Computed values

tetragonal Zn$_2$GaPN$_4$ (I-4), Li$_{Zn}$ by the study of a defect (r2SCAN, against HSE06's band edges, with one trapped carrier's self-interaction removed) -> dopant E$_{form}$ (mid-gap Fermi level) 0.81 eV
Ta2Te2O9 (Pbcn) by HSE06 -> calculated E$_{gap}$ 4.39 eV
cubic Ni$_2$Zn$_3$Si (Fd-3m), (100) slab by the study of adsorption in HSE06+D4 (starting from r2SCAN's structures) -> ΔE$_{ads}$ of H (HSE06-D4) -0.58 eV, CO adsorption energy (HSE06+D4) -1.54 eV, hydrogen adsorption energy minus CO adsorption energy from HSE06 with the D4 dispersion correction 0.96 eV
orthorhombic Sc$_2$Nb$_5$Ga$_3$Al$_{20}$ (Cmmm) by r2SCAN -> shear modulus 97 GPa, Young's modulus 228 GPa